Calculations on the reaction O-Ta(NMe2)4* + N2H4 → O-Ta(NMe2)3(NHNH2)* + HNMe2 (co-reactant's ligand exchange; following O-H* + Ta(NMe2)5 → O-Ta(NMe2)4* + HNMe2; the grafted Ta is bonded to one O of the surface) on α-cristobalite SiO2(101) with 4.9 single silanols per nm² (1.63 nm² cell) with RPBE//r2SCAN+rVV10 (remark: not checked against measurements) yield an energy change on reactant adsorption (adsorbed minus separated) of 0.09 eV, a reaction energy after byproduct desorption, relative to the separated reactants of -0.50 eV, an overall reaction energy at the most favourable site found (isolated reactants → isolated products) of -0.88 eV, an energy of the adsorbed products relative to the separated reactants, prior to desorption of -0.28 eV and an energy change on desorption of the product molecule (adsorbed → gas) of -0.22 eV.